Simulation summary

Formula, Space group, System, Functional, Remark, E_surf [J/m2]
SrLaSi4, "I-4m2, #119", "(100)-oriented surface, film thickness 8.7 Å", r2SCAN, -, 1.0
TlCdBr3, Pnma, "(001) surface, 7.6 Å film", SG4, doubtful: it includes the strain energy of another functional's geometry, 0.0
Ba2SrS3, P-3m1, "(10-10) surface, 7.6 Å film", PBEsol, -, 0.9
Mo2VO6, P42/mnm, "(001) surface, 4.2 Å film", r2SCAN, -, 1.7